Calculated properties

When triclinic TaNbW2Mo8 (P-1) is calculated with DFT-r2SCAN, the mean interatomic distance between tantalum and its 8 nearest neighbouring atoms is 2.771 Å. When Ta4NbW (Amm2) is calculated with DFT-r2SCAN, the mean interatomic distance between tantalum and its 8 nearest neighbouring atoms is 2.844 Å.